zinc blende SiGe | GFN1-xTB (tight binding) | highest Gamma-point phonon wavenumber of the calculated cell 331.7 cm⁻¹
Al3GaN4 (space group #221) | GGA-PBEsol | highest Gamma-point phonon wavenumber of the calculated cell 674.3 cm⁻¹ | mixing enthalpy with respect to Fm-3m AlN and Fm-3m GaN 28.41 meV per atom